Computed values

[PBE0-D3(BJ)//ωB97X-D3(BJ)] the gas-phase protolysis ZrCl4 + HBr → ZrBrCl3 + HCl (remark: the same calculation in ωB97M-V missed its lab check on activation energies): activation enthalpy at 298 K (from separated reactants, singlet path) = 10.3 kJ/mol
[r2SCAN-D4//ωB97X-D3(BJ)] gas-phase ligand exchange MoHCp(CO)3 + SiH3N(CH3)2 → Mo(N(CH3)2)Cp(CO)3 + SiH4 (remark: not checked against measurements; part of the path wasn't followed, so the barrier may be higher): activation enthalpy at 298 K (from separated reactants, singlet path) = 222.3 kJ/mol
[ωB97M-V//ωB97X-D3(BJ)] gas-phase ligand exchange WH2Cp2 + AlI3 → WHCp2I + AlHI2 (remark: not checked against measurements; the saddle lies below the separated products): activation enthalpy at 298 K (from separated reactants, singlet path) = 30.5 kJ/mol
[PW6B95-D3(BJ)//ωB97X-D3(BJ)] the gas-phase abstraction Ir(acac)(cod) + CH3 → Ir(cyclo[CH2CH2CHCHCH2CHCHCH])(acac) + CH4, acac: acetylacetonate, cod: 1,5-cyclooctadiene (remark: the same calculation in ωB97M-V missed its lab check on activation energies): activation enthalpy at 298 K (from separated reactants, doublet path) = 24.1 kJ/mol